hexagonal C1 N3 Nb1 W3 (P-6m2) by GGA-PBEsol (remark: without LO-TO splitting) -> highest Γ-point phonon frequency 665 cm-1
monoclinic Cs1 I4 K2 Rb1 (P2/m) by HSE -> calculated minimum direct band gap 4.796 eV, directionally averaged hole effective mass (harmonic mean) 1.198 m0, Voigt–Reuss–Hill shear modulus 5.18 GPa, Hill Young's modulus E_H 13.27 GPa, Hill-averaged Poisson ratio 0.281, v_L (polycrystal) 2.267 km s⁻¹
cubic Ag1 Au1 Ba1 Ca1 (F-43m) by HSE -> c44 6.13 GPa, Hill-averaged Poisson ratio 0.370, v_L (polycrystal) 2.527 km s⁻¹, S-wave velocity of the polycrystalline material 1.149 km s⁻¹, Debye temperature from elastic wave velocities 124.3 K
rhombohedral F6 Hg1 Rh1 (R-3) by vdW-DF-C09 -> D(E) averaged from about 0.2 eV below to about 0.2 eV above E_F 0.777 states/eV per atom, spin polarization near the Fermi level -92.11 %, maximum atom-resolved spin moment 0.625 μB
cubic Co3 In1 N1 (Pm-3m) by GGA-PBEsol (remark: without LO-TO splitting) -> highest Γ-point phonon frequency 526 cm-1
rhombohedral Se3 Sr4 Te1 (R-3m) by r²SCAN -> V/N 32 Å³/atom
orthorhombic Mg3 Ni1 Rh2 (Cmmm) by GGA-PBEsol -> v_L (polycrystal) 5.505 km s⁻¹, S-wave velocity of the polycrystalline material 3.036 km s⁻¹, Debye temperature from elastic wave velocities 414.8 K
rhombohedral Mn4 S1 Te3 (R3m) by GAM (remark: not the ground state; doubtful: it includes the strain energy of another functional's geometry) -> ΔH_f -0.4 eV atom⁻¹
trigonal As1 Ba1 Bi1 O6 (P312) by HSE06+BSE -> lowest direct exciton binding energy 0.692 eV
Zr2S2SeTe (P3m1) by LDA+SOC (remark: doubtful: it includes the strain energy of another functional's geometry) -> ΔH_f -1.4 eV atom⁻¹
orthorhombic Ba2 O1 S3 Ti1 (Immm) by PBEsol+U -> softest optical mode frequency at q = 0 (negative if unstable) -317.5 cm-1
hexagonal Ge1 Ni2 Sc2 Si1 (P-6m2) by GGA-PBEsol -> softest optical mode frequency at q = 0 (negative if unstable) -82.77 cm-1
rhombohedral Cr1 Rb1 S2 (R3m), biaxial ε_∥ = -2%, (10-10) plane by r²SCAN -> magnetic moment 0.8 Bohr magnetons per atom
In2Al3Sb5 (R-3m) by MGGAC -> D(E) averaged from about 0.2 eV below to about 0.2 eV above E_F 0.558 states/eV per atom
tetragonal Al5 Co4 Pt1 (P4/mmm), shear strain of +2.25% between the [110] and [001] directions by GGA-PBEsol -> calculated E_g 0.0 eV
orthorhombic In2 Ir1 Rh1 (Pmmm) by HSE -> D(E) averaged from about 0.2 eV below to about 0.2 eV above E_F 0.242 states/eV per atom, average v_F 8.058 10⁵ m/s
orthorhombic Al1 As1 In1 P1 (Pmm2), biaxial ε_∥ = -3.6%, (010) plane by BEEF-vdW -> strain energy 26.75 meV/atom, average in-plane stress (tensile positive) -4.842 GPa
orthorhombic Ca4 Mg1 S3 Te2 (Imm2) by r²SCAN (remark: doubtful) -> CBM effective mass 0.46 m0
rhombohedral Be1 Cd3 S2 Te2 (R3m) by PET-OMat-S (machine-learned potential) -> Voigt–Reuss–Hill shear modulus 17.67 GPa, Hill Young's modulus E_H 47.00 GPa, c11 70.44 GPa, c12 30.79 GPa, c13 30.59 GPa, c33 92.57 GPa
Sr3V2O8 (R-3m), -3.6% biaxial strain in the (0001) plane by r²SCAN (remark: doubtful: two programs disagree under PBEsol) -> softest optical mode frequency at q = 0 (negative if unstable) 28.74 cm-1
trigonal Cu2 Hf1 P2 (P-3m1), at a pressure of 4 GPa by r²SCAN+rVV10 -> D(E) averaged from about 0.2 eV below to about 0.2 eV above E_F 0.105 states/eV per atom
tetragonal Os1 Y3 Zn2 (P4/mmm) by PBEsol+SOC -> D(E) averaged from about 0.2 eV below to about 0.2 eV above E_F 0.827 states/eV per atom
cubic C3 N1 Zr4 (Pm-3m) by HSE -> ΔH_f -1.3 eV atom⁻¹
Cs2RbAsF6 (Fm-3m), +0.8% uniaxial strain along [110] by HSE -> calculated E_g 5.7 eV
InScO3 (R3c), on the lattice of YScO3 by HSE06+BSE -> 589 nm refractive index with excitonic contributions included 2.271
rhombohedral S3 Sc2 (R-3c) by WC -> calculated E_g 1.5 eV [experiment: S3 Sc2 (Fddd): band gap = 2.8 eV]
trigonal Cu3 Ga2 O6 Sc1 (P-3m1) by r²SCAN -> calculated E_g 1.3 eV
trigonal O6 Ru2 Sr1 (P-31m), biaxial ε_∥ = -3%, (0001) plane by r²SCAN -> V/N 13 Å³/atom
tetragonal Ag1 Al2 Au1 La8 (I4/mmm) by r²SCAN (remark: doubtful: the cell and its end members may not have kept one structure) -> enthalpy of mixing ΔH_mix from the P4/mmm end members La4AgAl and La4AuAl -8.592 meV/atom
hexagonal Hg1 Sn1 Yb1 (P63mc), biaxial ε_∥ = +2%, (0001) plane by GGA-PBEsol -> strain energy 8.100 meV/atom, average in-plane stress (tensile positive) 2.533 GPa
monoclinic Cd1 Cl2 O2 Pb1 Sr1 (Cm) by GGA-PBEsol -> V/N 21 Å³/atom
AuGaSe2O8 (C2/m) by GGA-PBEsol -> V/N 15 Å³/atom